DFT-HSE06 predicts that the neutral O self-interstitial in copper molybdate (Cmcm) (36-atom cell) (remark: doubtful) has a calculated widest gap near the Fermi level of 3.370 eV.

vdW-DF2 predicts that a neutral P interstitial in In7P6Sb (R3m) (42-atom cell, from the pure elements) (remark: doubtful: it includes the strain energy of another functional's geometry) has a formation energy of 2.6 eV.

DFT-r2SCAN gives a neutral Nb-on-Ba antisite defect (site 1 of 2) in Ba2BiNbO6 (R3) (30-atom cell) a mean outward shift of the defect site's first shell of neighbours of -0.676 Å and a largest shift of a host atom of 0.917 Å.

DFT-r2SCAN predicts that a Re dopant on a Si site in davemaoite (calcium metasilicate) (Pm-3m) (1 in 8) has a net spin moment of the cell of 3 μB and a largest spin moment on one atom of 1.553 μB.

DFT-r2SCAN gives the (110) surface plane of LaAgInGa (F-43m) (12.6 Å film) a surface energy of 0.7 J/m².

DFT-PBEsol predicts that Ba2VSeS3 (P2_1) has a magnetic moment of 0.1 μB per atom.

B3LYP predicts that double perovskite Ca2OsInO6 (remark: not the ground state) has a calculated widest gap near the Fermi level of 2.217 eV, a calculated gap between filled and empty levels of 2.217 eV and a largest spin moment on one atom of 1.667 μB.

SG4 predicts that an In dopant on an Al site (site 1 of 3) in Ni4AuAl3 (P4/mmm) (1 in 12) has a substitution energy of 1.6 eV.

vdW-DF-cx gives the neutral O vacancy (site 8 of 8) in CsH5P2O8 (P-1) (32-atom cell, from the pure elements) (remark: doubtful: it includes the strain energy of another functional's geometry) a formation energy of 3.3 eV.

DFT-PBEsol predicts that La2Pd3PtAgGa3 (Cm) (remark: doubtful: the k-mesh, or the interpolation on it, may be too coarse) has a lattice constant a of 8.179 Å, a lattice constant b of 8.262 Å and a lattice constant c of 12.11 Å.

rVV10 gives the neutral W vacancy in WTiMo2Te8 (P-6m2) (48-atom cell) a density of states within about 0.4 eV of the Fermi level of 0.452 states/eV per atom.

HSE12s gives the (110) surface plane of MgAgP (F-43m) (4.3 Å film) (remark: doubtful: it includes the strain energy of another functional's geometry) a surface energy of 0.6 J/m².

r2SCAN+rVV10 predicts that CaPdGa2Ge (I4mm) has a density of states within about 0.4 eV of the Fermi level of 0.281 states/eV per atom.

rVV10 predicts that Pt4S2Se3Te3 (Cm) has a volume of 23 Å³ per atom.

DFT-r2SCAN gives a neutral Ba vacancy in BaSrZn2 (R3m) (28-atom cell) a density of states within about 0.4 eV of the Fermi level of 0.880 states/eV per atom.

DFT-PBEsol gives a neutral C vacancy (next to 2 Ta, 2 Ti and 2 W) in Ta2WTiC4 (Cmmm) (32-atom cell) a density of states within about 0.4 eV of the Fermi level of 0.329 states/eV per atom.

DFT (LDA) gives the (110) surface of RuPdGa2 (P4/mmm) (10.8 Å film) (remark: doubtful: it includes the strain energy of another functional's geometry) a surface energy of 1.7 J/m².

DFT (LDA) gives a Sn dopant on an Al site in ZrRhAl2 (P4/mmm) (1 in 16) a density of states within about 0.4 eV of the Fermi level of 0.569 states/eV per atom.

PET-OMAD-S (machine-learned potential) gives Zr6GeSb2 (P-62m) a formation energy of -0.8 eV per atom.

DFT-r2SCAN gives Zn substituting for In in SrAu2In (R-3m) (1 in 8) a density of states within about 0.4 eV of the Fermi level of 0.441 states/eV per atom.

DFT-HSE06 predicts that the (001) surface of HfPdAu2 (Pmmn) (5.0 Å film) has a calculated band gap of 0.0 eV.

DFT-HSE06 predicts that a Ta dopant on a Ru site in Ca2Ru2O7 (I4_1/amd) (1 in 8) (remark: doubtful: the cells may differ in a second way, such as a distortion that only some of them made, so their differences needn't come from the stated change) has a substitution energy of -8.2 eV.

TM predicts that a neutral P interstitial in In7GaP4As4 (R3m) (48-atom cell) (remark: doubtful) has a calculated widest gap near the Fermi level of 0.228 eV.

DFT-PBEsol predicts that perovskite LaNiO3 (R-3c) has a density of states within about 0.4 eV of the Fermi level of 0.390 states/eV per atom, a spin polarisation near the Fermi level of -11.41 % and a largest spin moment on one atom of 0.202 μB.

HLE16 gives the (010) surface plane of BaAgBiTe3 (P2_1/m) (9.0 Å film) an electron affinity of 4.2 eV.

DFT-PBEsol gives Ir5Rh (Amm2) a lattice constant a of 4.398 Å, a lattice constant b of 2.712 Å, a lattice constant c of 14.10 Å, a density of 21.01 g/cm³, a mean distance to the nearest neighbour of 2.695 Å and a shortest distance between two atoms of 2.690 Å.

DFT-HSE06 gives the neutral Ga self-interstitial in MgAu8Ga2 (P-1) (33-atom cell) a density of states within about 0.4 eV of the Fermi level of 0.232 states/eV per atom.

DFT-HSE06 gives a neutral Si-on-Ge antisite defect in GeSi5 (P2/c) (48-atom cell) a calculated widest gap near the Fermi level of 1.104 eV and a calculated gap between filled and empty levels of 1.104 eV.

DFT-PBEsol predicts that In3Ga2AlSb6 (P2) has a calculated gap between filled and empty levels of 0.000 eV.

HSE06+D3 predicts that Bi2STeCl2 (Cm) has a calculated band gap of 1.6 eV.

r2SCAN+SOC gives MoNi5 (P-62m) a density of states within about 0.4 eV of the Fermi level of 1.092 states/eV per atom.

HSE12 gives the (001) surface plane of ScNbGe (I4/mmm) (22.2 Å film) a density of states within about 0.2 eV of the Fermi level of 0.520 states/eV per atom.